Computed values

A C atom (bonded to 3 H and C) of intact adsorbed EtCOOH on bare Mo(110) (coverage 0.89 per nm²) was studied in r2SCAN on r2SCAN+rVV10 geometries, where its Bader charge on C in the ground state equals -0.01 e, its q_Bader(C) with the core hole (hole charge included) equals -1.13 e and its number of electrons gained by the adsorbate on core-hole formation from Bader analysis, which overestimates the charge transfer equals 0.40.

A C atom (in C9H24HfN3; bonded to 3 H, N and Hf) of the adsorbed product of the step Hf(NEtMe)4 → Hf(NEtMe)3* + NEtMe* on clean (0001) surface of β-Si3N4 (coverage 0.67 per nm²) was studied in r2SCAN on r2SCAN+rVV10 geometries (remark: the surface is metastable, as it has a lower form; the product may have lower forms), where its Bader charge on C in the ground state equals 0.17 e, its q_Bader(C) with the core hole (hole charge included) equals -0.84 e and its number of electrons gained by the adsorbate on core-hole formation from Bader analysis, which overestimates the charge transfer equals 0.21.

A pair made of substitutional C on the O site and substitutional Al on the Si site in α-quartz O2Si (P3221) (charge +3, atom: C with 1 O at 1.12 Å and 1 Si at 1.99 Å, part of the defect) was studied in r2SCAN, where its ground-state Bader charge of C equals 1.03 e.

Within r2SCAN on r2SCAN+rVV10 geometries, a C atom (in C2H5; bonded to 2 H and C, and to Al of the surface) of reacted ZnEt2 (split into C2H5Zn (on O) and C2H5 (on Al)) on clean α-Al2O3(0001) surface (coverage 0.73 per nm²) (remark: other products may be lower) is found to have a Bader charge on C in the ground state of -0.63 e, a q_Bader(C) with the core hole (hole charge included) of -1.29 e and a number of electrons gained by the adsorbate on core-hole formation from Bader analysis, which overestimates the charge transfer of 0.18.

Within r2SCAN on r2SCAN+rVV10 geometries, a C atom (bonded to H, N and C, and to W of the surface; one of 2 alike) of intact adsorbed imidazole on bare W(110) (coverage 0.88 per nm²) is found to have a Bader charge on C in the ground state of 0.15 e, a q_Bader(C) with the core hole (hole charge included) of -0.84 e, a number of electrons gained by the adsorbate on core-hole formation from Bader analysis, which overestimates the charge transfer of 0.85 and an initial-state C 1s CLS range over like atoms (max − min) of 0.31 eV.

Within r2SCAN on r2SCAN+rVV10 geometries, a C atom (bonded to 2 H, O and C) of intact adsorbed EtOH on adsorbate-free cubic-phase TaN(100) with structural distortion (coverage 0.65 per nm²) (remark: the thin slab distorts; the surface is metastable, as it has a lower form; the hole is probably overscreened in this small cell) is found to have a q_Bader(C) with the core hole (hole charge included) of -0.62 e and a number of electrons gained by the adsorbate on core-hole formation from Bader analysis, which overestimates the charge transfer of 0.49.

Within r2SCAN on r2SCAN+rVV10 geometries, a C atom (in CHO2; bonded to 2 O, and to Ru of the surface) of reacted HCOOH (split into CHO2 (on Ru) and H (on Ru)) on bare (0001)-oriented ruthenium surface (coverage 0.99 per nm²) (remark: other products may be lower) is found to have a Bader charge on C in the ground state of 1.29 e, a q_Bader(C) with the core hole (hole charge included) of 0.34 e and a number of electrons gained by the adsorbate on core-hole formation from Bader analysis, which overestimates the charge transfer of 0.99.

Within r2SCAN on r2SCAN+rVV10 geometries, a C atom (bonded to 2 H and 2 C; one of 2 alike) of intact adsorbed tricarbonyl(1,3-cyclohexadiene)ruthenium on bare Cu(111) (coverage 1.14 per nm²) (remark: at best metastable, as a reacted form is lower; the hole is probably overscreened in this small cell; a charge-transfer final state, so the main line may lie higher) is found to have a q_Bader(C) with the core hole (hole charge included) of -1.06 e and a number of electrons gained by the adsorbate on core-hole formation from Bader analysis, which overestimates the charge transfer of 0.74.

A C atom (in C11H21O2; bonded to H, O and 2 C) of reacted 2,2,6,6-tetramethyl-3,5-heptanedione (enol) (turned into C11H21O2 (with H from the slab, on Si)) on H-terminated Si(100)-(2×1) (one H per dimer atom) (coverage 0.42 per nm²) was studied in r2SCAN on r2SCAN+rVV10 geometries (remark: other products may be lower), where its Bader charge on C in the ground state equals 0.43 e, its q_Bader(C) with the core hole (hole charge included) equals -0.59 e and its number of electrons gained by the adsorbate on core-hole formation from Bader analysis, which overestimates the charge transfer equals 0.16.

Within r2SCAN on r2SCAN+rVV10 geometries, a C atom (in C5H5Mg; bonded to H and 2 C) of reacted MgCp2 (split into C5H5Mg (on O and Zn) and C5H5 (on In)) on pristine am-InGaZnO4 surface (coverage 0.86 per nm²) (remark: one small patch, and a learned potential made the glass; other products may be lower) is found to have a Bader charge on C in the ground state of -0.18 e, a q_Bader(C) with the core hole (hole charge included) of -1.26 e and a number of electrons gained by the adsorbate on core-hole formation from Bader analysis, which overestimates the charge transfer of 0.21.

A C atom (in C12H13Ru; bonded to 2 C and Ru, and to Ru of the surface) of reacted (benzene)(1,3-cyclohexadiene)ruthenium (split into C12H13Ru (on Al and Ru) and H (on Ru)) on bare (110) face of RuAl (coverage 1.00 per nm²) was studied in r2SCAN on r2SCAN+rVV10 geometries (remark: other products may be lower), where its Bader charge on C in the ground state equals -0.26 e, its q_Bader(C) with the core hole (hole charge included) equals -1.12 e and its number of electrons gained by the adsorbate on core-hole formation from Bader analysis, which overestimates the charge transfer equals 0.91.

A C atom (in C3H8N; bonded to 3 H and N) of the adsorbed product of the step Hf(NEtMe)4 → Hf(NEtMe)3* + NEtMe* on bare (100) face of TiN (coverage 0.86 per nm²) was studied in r2SCAN on r2SCAN+rVV10 geometries (remark: the product may have lower forms), where its Bader charge on C in the ground state equals 0.36 e.